DFT results

Formula	Symmetry	System	Functional	Remark	Result	experiment
PtO2	-	2D sheet	optB88-vdW	-	EA 5.76 eV	-
YScAu2Pb2	P3m1	-	MS-PBEl	doubtful: the average over energy may be far from the value at the Fermi level itself, and can even change the other way	DOS within ~0.2 eV of E_F 0.225 states/eV per atom	-
ε-Bi2O3	Pccn	-	DFT-HSE06	-	calculated energy band gap 3.28 eV	Bi2O3 (phase not stated): band gap = 2.8 eV (n-type electrode)
Mo2Ir3Zn	P4/mmm	-	MACE-MPA-0 (machine-learned potential)	-	C44 164.9 GPa; polycrystalline Poisson's ratio ν (Hill average) 0.278; longitudinal wave speed c_L in a polycrystal 5.447 km/s; isotropic aggregate V_S 3.023 km/s; θ_D from elastic constants 409.2 K	-